B20 ruthenium monosilicide by PBEsol, with HSE06's band energies → conduction-band valley factor 19.7